First-principles data

| crystal | symmetry | system | method | remark | electron capture barrier E$_{b}$ (classical, CCD, initial charge state q = +2) [eV] | Marcus barrier for electron capture in charge state +2 [eV] |
|---|---|---|---|---|---|---|
| monoclinic HfO2 | P21/c | C on O's site next to interstitial H, on the O site with 3 Hf neighbours at a mean 2.08 Å, net spin 1 μB at charge +2 and 0 μB at charge +1 | r²SCAN | it has rearranged away from the named sites; one charge is never the lowest (negative U); such barriers missed their lab check, and real ones can be far lower | 0.94 | 0.73 |